Calculated properties

r²SCAN predicts that tetragonal AlGa3Sr [I4mm] has an elastic tensor component C11 of 85.9 GPa, an elastic tensor component C12 of 45.6 GPa, an elastic tensor component C13 of 33.8 GPa, an elastic tensor component C33 of 121 GPa, an elastic tensor component C44 of 23.5 GPa and an elastic tensor component C66 of 33.7 GPa. r²SCAN gives NdIrSi3 [I4mm] an elastic tensor component C11 of 227 GPa, an elastic tensor component C12 of 75.9 GPa, an elastic tensor component C13 of 90.7 GPa, an elastic tensor component C33 of 246 GPa, an elastic tensor component C44 of 70.6 GPa and an elastic tensor component C66 of 62.0 GPa. r²SCAN gives SrZnGe2 [Cmcm] an elastic tensor component C44 of 48.5 GPa, an elastic tensor component C55 of 32.2 GPa and an elastic tensor component C66 of 36.2 GPa. r2SCAN+rVV10 predicts that monoclinic CsTe8Ti5 [C2/m] has an elastic tensor component C44 of 28.5 GPa, an elastic tensor component C55 of 23.0 GPa, an elastic tensor component C66 of 35.6 GPa, an elastic tensor component C15 of 6.6 GPa, an elastic tensor component C25 of 2.4 GPa and an elastic tensor component C35 of -1.0 GPa. r²SCAN predicts that monoclinic C6CoCs2KN6 [P2_1/c] has an elastic tensor component C46 of -0.8 GPa. r²SCAN predicts that hexagonal Ba3MgO9Rh2 [P6_3/mmc] has an elastic tensor component C11 of 206 GPa, an elastic tensor component C12 of 74.7 GPa, an elastic tensor component C13 of 70.4 GPa, an elastic tensor component C33 of 207 GPa and an elastic tensor component C44 of 41.8 GPa. r²SCAN gives orthorhombic RhTiV [Cmmm] an elastic tensor component C44 of 77.2 GPa, an elastic tensor component C55 of 76.5 GPa and an elastic tensor component C66 of 111 GPa. r²SCAN predicts that monoclinic Cu2In2S5Zn [Cm] has an elastic tensor component C46 of -5.8 GPa. r²SCAN predicts that rhombohedral Mg3Rh4Sc [R-3m] has an elastic tensor component C11 of 224 GPa, an elastic tensor component C12 of 92.5 GPa, an elastic tensor component C13 of 84.7 GPa, an elastic tensor component C33 of 232 GPa, an elastic tensor component C44 of 62.7 GPa and an elastic tensor component C14 of -6.9 GPa. r²SCAN predicts that triclinic B2Ca3O6 [P-1] has an elastic tensor component C45 of 14.2 GPa, an elastic tensor component C46 of -1.2 GPa and an elastic tensor component C56 of -13.5 GPa. r²SCAN gives rhombohedral EuNi6S8 [R-3] an elastic tensor component C11 of 92.8 GPa, an elastic tensor component C12 of 42.3 GPa, an elastic tensor component C13 of 42.5 GPa, an elastic tensor component C33 of 146 GPa, an elastic tensor component C44 of 27.7 GPa and an elastic tensor component C14 of 7.0 GPa. r2SCAN+rVV10 predicts that orthorhombic CuInSe4Sn [Imma] has an elastic tensor component C11 of 109 GPa, an elastic tensor component C12 of 34.4 GPa, an elastic tensor component C13 of 58.0 GPa, an elastic tensor component C22 of 116 GPa, an elastic tensor component C23 of 59.5 GPa and an elastic tensor component C33 of 87.8 GPa.